{"compound": "a-HfO₂/a-Al₂O₃ stack", "system": "Hf atom (bonded to 7 O at 1.99 to 2.43 Å; 2.7 Å from the defect's centre; 1.0 Å into the amorphous HfO2 from the interface) at interstitial H (charge +1; 0.7 Å into the amorphous HfO2 from the interface) in a stack", "method": "HSE", "remark": "one small model of the interface; includes a wider rearrangement of the stack", "ground-state intrinsic atomic orbital charge q_IAO of Hf [e]": 1.59}
{"compound": "HfO₂/SiO₂ on Si₀.₇₅Ge₀.₂₅(001) pseudomorphically strained to Si", "system": "Hf atom (bonded to 6 O at 1.97 to 2.20 Å; 4.9 Å into the amorphous HfO2 from the SiO2/HfO2 interface nearest the channel's upper face) in a stack", "method": "HSE", "remark": "one small model of the interface; the alloy is an ordered stand-in", "ground-state intrinsic atomic orbital charge q_IAO of Hf [e]": 1.56}
{"compound": "o-Hf₀.₅Zr₀.₅O₂(100) on a-SiO₂", "system": "Hf atom (bonded to 5 O at 1.97 to 2.24 Å and 1 N at 2.16 Å; bonded to the added N; 1.5 Å into the orthorhombic Hf0.5Zr0.5O2 from the interface) at an O vacancy with added N (charge +3; spin moment 2 μB; 0.1 Å into the orthorhombic Hf0.5Zr0.5O2 from the interface) in a stack", "method": "HSE", "remark": "one small model of the interface; the alloy is an ordered stand-in; includes a wider rearrangement of the stack; atoms move off their sites", "ground-state intrinsic atomic orbital charge q_IAO of Hf [e]": 1.50}
{"compound": "a-HfO₂/a-SiO₂ stack", "system": "Hf atom (bonded to 2 H at 1.88 to 1.92 Å and 5 O at 2.01 to 2.33 Å; bonded to the added H; 1.4 Å into the amorphous HfO2 from the interface) at an O vacancy with added 2 H (charge -2; 1.1 Å into the amorphous HfO2 from the interface) in a stack", "method": "HSE", "remark": "one small model of the interface", "ground-state intrinsic atomic orbital charge q_IAO of Hf [e]": 1.12}